{"formula": "Ca₂N", "sg": "#166", "xc": "PBE", "density of states within about 0.2 eV of the Fermi level [states/eV per atom]": 0.307, "mean Fermi velocity [10⁵ m/s]": 4.543}
{"formula": "CdGeBr2Cl4", "case": "sheet", "xc": "r2SCAN", "electron affinity [eV]": 5.05}